Computed values

At the r²SCAN+rVV10 level, a Hf atom (in Cl2H2HfN; bonded to N and 2 Cl, and to 2 O of the surface) of the adsorbed product of the step O-HfCl3* + NH3 → O-HfCl2(NH2)* + HCl (earlier: HfCl4 binds at O-H and loses Cl as HCl) on low-cristobalite SiO2 (101) facet terminated by single silanols at 4.9/nm² (adsorbate coverage of 0.61 per nm²) (remark: the product may have lower forms) shows a bonded Hf–N distance of 2.05 Å, a minimum Hf–Cl bond length of 2.33 Å, a maximum Hf–Cl bond length of 2.39 Å, a shortest Hf(adsorbate)–O(surface) bond length of 1.93 Å, a d_max(Hf–O) to the surface of 2.37 Å and a Δz above the uppermost heavy atom of the adsorbate-free surface of 1.3 Å. At the LAK on r²SCAN geometries level, a Ga atom (bonded to 4 O; 3.44 Å from the defect) at interstitial H (charge -1; as a hydroxyl; nearest metals In at 2.5 Å, In at 2.7 Å, Ga at 2.9 Å, In at 3.0 Å and Ga at 3.0 Å) in low-density a-InGaZnO4 (ρ = 5.53 g/cm³) (remark: such values missed their lab check; a learned potential made the glass; it may ionize in a larger cell; metals trap two of the electrons, and in HSE06 such forms are almost never as stable as charge +1; the sign means little, as η is near 1) shows a gallium-71 quadrupolar coupling C_Q of -22.4 MHz. At the PBEsol ΔSCF on r²SCAN+rVV10 geometries level, a Hf atom (in C9H24HfN3; bonded to 3 N, and to 3 O of the surface) of the adsorbed product of the step O-H* + Hf(NEtMe)4 → O-Hf(NEtMe)3* + HNEtMe on hydroxylated (001) surface of monoclinic HfO2 with 7.6 bridging OH groups per nm² (adsorbate coverage of 0.95 per nm²) (remark: its lab check passed, but had no case like this; the product may have lower forms; less sure for a transition metal in a compound) shows a Hf 4f7/2 chemical shift referenced to the substrate's own Hf 4f7/2 line of -0.72 eV. At the r²SCAN on r²SCAN+rVV10 geometries level, an S atom (in F4S, which has no bond to the surface; bonded to 4 F) of reacted SF6 (split into F4S (with no bond to the surface) and 2 × F (on Si)) on Si(100)-(2×1), with one OH and one H on each dimer, and every OH on the same side of the row (coverage 0.85 per nm²) (remark: other products may be lower) shows a Bader effective charge of sulfur in the ground state of 2.61 e. At the optB88-vdW//r²SCAN+rVV10 level, an inhibitor layer of bis(dimethylamino)dimethylsilane (bound by SiMe2(NMe2)2 → SiC6H17N2* + ½ H2) on clean Mo(110) surface (slab cell with a surface area of 1.54 nm²) (remark: r2SCAN+rVV10 missed its lab check on layers' densities and losses; its electronic state is in doubt; the full layer is bonded otherwise than a lone molecule) shows a reaction energy per added molecule from 2 to 2.6 per nm² of 0.69 eV. At the r²SCAN+rVV10 level, the reaction SiH4(g) → SiH3* + H* (dissociative adsorption) at two neighbouring top atoms (bare C and bare C) on otherwise H-covered 4H-SiC(000-1) (0.98 nm² cell) shows a change in zero-point energy on adsorption, before reaction of 0.03 eV and a ΔE_ZPE of the product state, referenced to the separated reactants of 0.18 eV. According to harmonic transition-state theory on optB88-vdW//rev-vdW-DF2, the reaction cyclo[C(CH2CH3)(O)CHCHCHCHCH]* → PhEt* + O* on Ru(0001) (PhEt: ethylbenzene) (remark: the same calculation in rev-vdW-DF2 missed its lab check on barriers) has a log10 of the forward rate coefficient in s⁻¹ at 200 °C of 9.5, a log10 of the forward rate coefficient in s⁻¹ at 300 °C of 10.1, a log10 of the forward rate coefficient in s⁻¹ at 400 °C of 10.6 and a common logarithm of the rate constant of the back reaction in s⁻¹ per site, at 300 °C and unit coverages of -2.7.